formula & theory & remark & thermochemical threshold energy at 0 K [eV] \\
\hline
H⁻ formation from gaseous PH3 by electron-induced ion-pair dissociation, leaving PH2⁺ & CCSD(T)//ωB97X-D3(BJ) & not checked against measurements & 12.54 \\